Formula; Functional; Remark; Reaction energy (each species adsorbed separately) [eV]
the reaction CHCHCHCHCH* + O* → CHCHCHCHC* + OH* on Ir(111); RPBE//rev-vdW-DF2; not checked against measurements; -0.06